r2SCAN run on TiZrSi (space group I4/mmm) finished: near-Fermi-level density of states (DOS, window half-width ≈ 0.2 eV) = 0.910 states/eV per atom
WC run on Ti3Si4 (space group I4/mmm) finished: near-Fermi-level density of states (DOS, window half-width ≈ 0.2 eV) = 0.927 states/eV per atom
PBEsol run on NiPt2CoSi2 (space group R3m), +1.5% biaxial strain in the (0001) plane, other dimensions held finished: near-Fermi-level density of states (DOS, window half-width ≈ 0.2 eV) = 0.351 states/eV per atom, strain energy = 9.446 meV atom⁻¹, average of the two in-plane principal stresses (tension taken as positive) = 7.155 GPa
PBEsol+SOC run on Ru3NbTaTi (space group P4mm) finished: near-Fermi-level density of states (DOS, window half-width ≈ 0.2 eV) = 0.791 states/eV per atom
r2SCAN+SOC run on Ga2Cu4Y (space group I4/mmm), on the lattice of YCu4Al2 finished: near-Fermi-level density of states (DOS, window half-width ≈ 0.2 eV) = 0.328 states/eV per atom
MS-B86bl run on Ti2HfBi (space group P4/mmm) finished: near-Fermi-level density of states (DOS, window half-width ≈ 0.2 eV) = 1.115 states/eV per atom, average vF = 2.455 10⁵ m/s
r2SCAN run on GaPd6Y (space group P4/mmm) finished: near-Fermi-level density of states (DOS, window half-width ≈ 0.2 eV) = 0.625 states/eV per atom
HSE06 run on CoMo2 (space group I4/mcm) finished: near-Fermi-level density of states (DOS, window half-width ≈ 0.2 eV) = 0.731 states/eV per atom
PBEsol+SOC run on CoDySi3 (space group I4mm) finished: near-Fermi-level density of states (DOS, window half-width ≈ 0.2 eV) = 1.577 states/eV per atom, max. atomic spin moment ms = 4.527 μ_B, magnitude of the largest atomic orbital magnetic moment = 2.877 μ_B
mBEEF run on In2N (space group P6_3mc) finished: near-Fermi-level density of states (DOS, window half-width ≈ 0.2 eV) = 0.213 states/eV per atom
r2SCAN-L run on Ni2TiSi2 (space group I4/mmm), at 10 GPa finished: near-Fermi-level density of states (DOS, window half-width ≈ 0.2 eV) = 0.731 states/eV per atom
WC run on GaHfGe (space group Imma) finished: near-Fermi-level density of states (DOS, window half-width ≈ 0.2 eV) = 0.522 states/eV per atom
SCAN run on PtPdAgMg (space group Pmmm) finished: near-Fermi-level density of states (DOS, window half-width ≈ 0.2 eV) = 0.370 states/eV per atom, average vF = 7.152 10⁵ m/s
r2SCAN+SOC run on AsTe2 (space group P-3m1) finished: near-Fermi-level density of states (DOS, window half-width ≈ 0.2 eV) = 0.623 states/eV per atom, average vF = 9.388 10⁵ m/s
HSE12s run on CrHf4 (space group I4/m) finished: near-Fermi-level density of states (DOS, window half-width ≈ 0.2 eV) = 0.663 states/eV per atom
PBEsol+SOC run on Ga3PSb2 (space group P3m1) finished: near-Fermi-level density of states (DOS, window half-width ≈ 0.2 eV) = 0.041 states/eV per atom
vdW-DF run on ordered Ta0.5Nb0.5W2 (space group Cmm2) finished: near-Fermi-level density of states (DOS, window half-width ≈ 0.2 eV) = 0.504 states/eV per atom
OFR2 run on Mo2N (space group I4_1/amd) finished: near-Fermi-level density of states (DOS, window half-width ≈ 0.2 eV) = 0.691 states/eV per atom
r2SCAN run on CdLaYAl (space group F-43m) finished: near-Fermi-level density of states (DOS, window half-width ≈ 0.2 eV) = 0.709 states/eV per atom, average vF = 3.428 10⁵ m/s, direction-averaged ωp = 3.165 eV, directionally averaged resistivity–mean free path product = 20.84 10⁻¹⁶ Ω m²
OFR2 run on CoRuAu2 (space group I-4m2), on the lattice of RuRhAu2 finished: near-Fermi-level density of states (DOS, window half-width ≈ 0.2 eV) = 0.905 states/eV per atom, average vF = 2.953 10⁵ m/s, degree of spin polarisation around EF = -46.10 %, max. atomic spin moment ms = 2.025 μ_B
LDA run on WP2 (space group C2/m), +1.5% uniaxial strain along [100] finished: near-Fermi-level density of states (DOS, window half-width ≈ 0.2 eV) = 0.306 states/eV per atom
MS-PBEl run on Al2CuPt2 (space group P3m1), on the lattice of Ni2CuAl2 finished: near-Fermi-level density of states (DOS, window half-width ≈ 0.2 eV) = 0.398 states/eV per atom
r2SCAN run on anti-rutile Ti2N, +0.75% uniaxial strain along [110] finished: near-Fermi-level density of states (DOS, window half-width ≈ 0.2 eV) = 0.460 states/eV per atom, strain energy = 0.831 meV atom⁻¹, σ_uniaxial (tensile > 0) = 2.813 GPa
PBEsol run on Pd5SiP (space group P4/mmm) finished: near-Fermi-level density of states (DOS, window half-width ≈ 0.2 eV) = 0.439 states/eV per atom, G_VRH = 57.72 GPa, Hill Young's modulus EH = 158.1 GPa, elastic stiffness constant C11 = 261.0 GPa, elastic stiffness constant C12 = 195.6 GPa, elastic stiffness constant C13 = 156.0 GPa
AM05 run on Al2Mg6La (space group P4/mmm) finished: near-Fermi-level density of states (DOS, window half-width ≈ 0.2 eV) = 0.399 states/eV per atom
r2SCAN run on HfZrPt2Ga4 (space group Amm2), at 16 GPa finished: near-Fermi-level density of states (DOS, window half-width ≈ 0.2 eV) = 0.299 states/eV per atom
r2SCAN run on NiFe5 (space group P4/mmm), +1.5% uniaxial strain along [001] (remark: not the ground state) finished: near-Fermi-level density of states (DOS, window half-width ≈ 0.2 eV) = 0.658 states/eV per atom, degree of spin polarisation around EF = -59.57 %, max. atomic spin moment ms = 2.889 μ_B, strain energy = 1.374 meV atom⁻¹, σ_uniaxial (tensile > 0) = 2.875 GPa
r2SCAN run on MgScCu (space group P-62m), on the lattice of MgScRh finished: near-Fermi-level density of states (DOS, window half-width ≈ 0.2 eV) = 0.869 states/eV per atom
r2SCAN+rVV10 run on T′-CuLa2O4 (space group I4/mmm) finished: near-Fermi-level density of states (DOS, window half-width ≈ 0.2 eV) = 0.106 states/eV per atom
HSE06 run on Al3Zn (space group Cmmm) finished: near-Fermi-level density of states (DOS, window half-width ≈ 0.2 eV) = 0.306 states/eV per atom, average vF = 12.53 10⁵ m/s
r2SCAN run on Ca4Pt2FeNiN2 (space group I4/mmm), -0.8% biaxial strain in the (001) plane finished: near-Fermi-level density of states (DOS, window half-width ≈ 0.2 eV) = 0.328 states/eV per atom, degree of spin polarisation around EF = 35.31 %, max. atomic spin moment ms = 2.373 μ_B, strain energy = 19.96 meV atom⁻¹, average of the two in-plane principal stresses (tension taken as positive) = -1.227 GPa
HSEsol run on AlIn2NSb2 (space group P3m1) finished: near-Fermi-level density of states (DOS, window half-width ≈ 0.2 eV) = 0.113 states/eV per atom